Simulation summary

| compound | space group | method | remark | mixing enthalpy with respect to P4/mmm Ba₂HfZrO₆ and P4/mmm Ba₂HfZrS₆ [meV atom⁻¹] |
|---|---|---|---|---|
| Ba₂HfO₅SZr | Imma | DFT (LDA) | doubtful: it includes the strain energy of another functional's geometry | 63.70 |
| Ba₄Hf₂OS₁₁Zr₂ | I4/mmm | DFT (LDA) | doubtful: it includes the strain energy of another functional's geometry | 14.85 |